Crystal  System  Theory  Remark  ¹⁰¹Ru quadrupole coupling constant CQ [MHz]
m-zirconium dioxide  Ru_Zr defect, charge -3, spin 1/2, about C1 symmetry, nucleus: Ru with 4 O at 1.98 to 2.13 Å and 2 Zr at 2.68 to 2.79 Å, part of the defect and with the most spin  r2SCAN on HSE06 geometries  not checked against measurements; this charge is never the stable one  124